DFT results

monoclinic NbSb₂(001)/orthorhombic SrBi₂Ta₂O₉(100) interface by r²SCAN+rVV10 with HSE06 band edges (remark: this method failed a lab check: a barrier's change between two metals on one substrate) -> n-type SBH 0.62 eV, p-type SBH 3.12 eV
hexagonal Nd(0001)/cubic RbBr(100) interface by r²SCAN+rVV10 with HSE06 band edges (remark: this method failed a lab check: a barrier's change between two metals on one substrate; 4f levels left out) -> n-type SBH 0.40 eV, p-type SBH 4.96 eV
V₃Ge in contact with CdTe(001) by r²SCAN with HSE06 band edges (remark: this method failed its lab check) -> n-type SBH 0.59 eV, p-type SBH 0.65 eV
NiSi₀.₅Ge₀.₅(101̄)/Si₀.₅Ge₀.₅(111) interface with Se substituted for Ge or Si, 1.88×10¹⁴ cm⁻² by HSE06 hybrid DFT (remark: an idealized interface; the same calculation in r2SCAN failed its lab check) -> Schottky barrier height for electrons 0.39 eV, ΦBp 0.53 eV
Sb(0001) bonded to SnO₂(110) by r²SCAN+rVV10 with HSE06 band edges -> n-type SBH -0.57 eV
Ti₃SiC₂ in contact with 6H-SiC(0001̄) by r²SCAN with HSE06 band edges (remark: this method failed its lab check) -> n-type SBH 0.24 eV, p-type SBH 2.67 eV; vs measured: Ti3SiC2 on SiC (4H): Schottky barrier for holes 0.46 eV (Al-implanted p-type, 1e20 cm-3, annealed ohmic contact, thermionic field emission analysis, contact resistivity vs temperature)
WC-type MoP(101̄1)/tetragonal CuAlS₂(101) interface by r²SCAN+rVV10 with HSE06 band edges (remark: this method failed a lab check: a barrier's change between two metals on one substrate) -> n-type SBH 1.81 eV, p-type SBH 1.32 eV
fcc Rh(100)/orthorhombic Ag₂O₃(010) interface by r²SCAN+rVV10 with HSE06 band edges (remark: this method failed a lab check: a barrier's change between two metals on one substrate) -> n-type SBH 0.35 eV, p-type SBH 1.35 eV
CoSi₂(110)/1L antimonene contact by r²SCAN+rVV10 with HSE06 band edges (remark: the sheet didn't stay whole; this method failed a lab check: a barrier's change between two contacts, against spectra) -> n-type SBH 0.91 eV, p-type SBH 0.56 eV
cubic TiRu(111)/trigonal SrMg₂Bi₂(0001) interface by r²SCAN+rVV10 with HSE06 band edges (remark: this method failed a lab check: a barrier's change between two metals on one substrate) -> n-type SBH 0.46 eV
Zn on InGaAs2(110) by r²SCAN with HSE06 band edges (remark: this method failed a lab check: a barrier's change between two contacts on one III–V crystal; this method failed a lab check: a barrier's change between two nitrides or other such compounds on Si or Ge) -> n-type SBH 0.07 eV, p-type SBH 0.45 eV
ZrSi₂ in contact with Si(110), with segregated Zn by r²SCAN with HSE06 band edges (remark: this method failed its lab check) -> n-type SBH 0.56 eV, p-type SBH 0.56 eV
hexagonal Cr₂AlC(0001)/rock-salt KF(100) interface by r²SCAN+rVV10 with HSE06 band edges (remark: this method failed a lab check: a barrier's change between two metals on one substrate) -> n-type SBH 3.30 eV, p-type SBH 5.10 eV
Zr₀.₇Al₀.₃O₁.₈₅–GaN interface by r²SCAN with hybrid band edges (remark: a learned potential made the glass; this method failed a lab check: barrier for electrons) -> conduction-band offset (Zr₀.₇Al₀.₃O₁.₈₅ minus GaN) 1.495 eV
monolayer HfS2 on RhTe2 by r²SCAN+rVV10 with HSE06 band edges (remark: this method failed a lab check: a barrier's change between two contacts, against spectra) -> n-type SBH 0.348 eV, p-type SBH 1.705 eV
orthorhombic Nb₂C(100)/trigonal AgScSe₂(101̄2) interface by r²SCAN+rVV10 with HSE06 band edges (remark: this method failed a lab check: a barrier's change between two metals on one substrate) -> n-type SBH 0.44 eV, p-type SBH 0.92 eV